DFT results

crystal & space group & method & result \\
\hline
Sr3CuIn3 & C2/m & DFT-r2SCAN & states at the Fermi level per eV per atom of its element (Sr 4d) 0.49; states at the Fermi level per eV per atom of its element (Cu 3d) 0.12; states at the Fermi level per eV per atom of its element (In 5s) 0.032; states at the Fermi level per eV per atom of its element (In 5p) 0.80 \\
Al3Ga4AuSr2 & P-4m2 & DFT-r2SCAN & states at the Fermi level per eV per atom of its element (Sr 4d) 0.24; states at the Fermi level per eV per atom of its element (Au 5d) 0.11; states at the Fermi level per eV per atom of its element (Ga 4s) 0.039; states at the Fermi level per eV per atom of its element (Ga 4p) 0.29; states at the Fermi level per eV per atom of its element (Al 3p) 0.18 \\